* Zn3Cd5SeTe7 (Pmm2): GGA-PBEsol (remark: doubtful) extinction coefficient at 589 nm 0.425, refractive index at 193 nm 1.271, extinction coefficient at 193 nm 2.301